Calculated properties

formula	case	theory	remark	transition-state electronic energy relative to the separated reactants, triplet path [kJ mol⁻¹]
gas-phase activation of CH4 by Cu(acac) to give the oxidative addition product CuH(acac)(CH3)	acac: acetylacetonate	ωB97M-V on a saddle from the learned potential OrbMol-v2	not checked against measurements; DFT didn't confirm this saddle	411.8